Calculated properties

With DFT (PBEsol), we obtain for a 2-atom Rh cluster on θ-TaN(0001), with a full layer of NH in the places of the next N (lowest form found, unreacted with the surface) (remark: the same calculation in r2SCAN+rVV10 missed its lab check; a much lower form counts as reacted only by a slightly stretched bond; the intact adatom is only metastable; rests on an intact structure that is metastable against reacting with the surface; an idealized termination; the flat form isn't level) an energy gain per atom on clustering of isolated adatoms (positive if clustering is favorable) of 0.42 eV and a binding energy of one atom to the rest of the adsorbed cluster, relative to an isolated adatom (positive if bound) of 0.84 eV.
With LAK on r2SCAN geometries, we obtain for an In atom (bonded to 6 O; 3.96 Å from the defect) at an O vacancy (charge +2; the missing O was bonded to 2 In and 2 Ga; nearest metals Ga at 2.4 Å, In at 2.5 Å, Ga at 2.6 Å, In at 2.9 Å and In at 3.6 Å) in amorphous In-Ga-Zn-O (In:Ga:Zn = 2:3:1) (remark: such values missed their lab check, which had only other elements; a learned potential made the glass) a C_Q (e²qQ/h) of ¹¹⁵In of 236 MHz.
With DFT (r2SCAN), we obtain for a Zn atom (bonded to 4 O; 3.97 Å from the defect) at interstitial H (charge -1; as a hydroxyl; nearest metals Zn at 2.6 Å, Zn at 2.7 Å, Zn at 2.9 Å, Ga at 3.0 Å and In at 3.2 Å) in amorphous In-Ga-Zn oxide (In:Ga:Zn = 1:3:6) (remark: such values missed their lab check; a learned potential made the glass; it may ionize in a larger cell; metals trap two of the electrons, and in HSE06 such forms are almost never as stable as charge +1) a zinc-67 quadrupolar coupling C_Q of 27.2 MHz and an EFG asymmetry parameter η of 0.75.
With DFT (r2SCAN), we obtain for Ce-alloyed polar Pca2₁ Hf0.5Zr0.5O2 with Ce on 12.5% of cation sites (epitaxially strained to the (001) plane of the polar phase at +2% biaxial strain, in its own lowest-energy orientation, single Hf14Zr14Ce4O64 SQS) (remark: not checked against measurements) a pseudocubic short-axis length of 5.049 angstrom, an intermediate-length cell edge in the pseudocubic setting of 5.207 angstrom and a longest edge of the pseudocubic cell of 5.411 angstrom.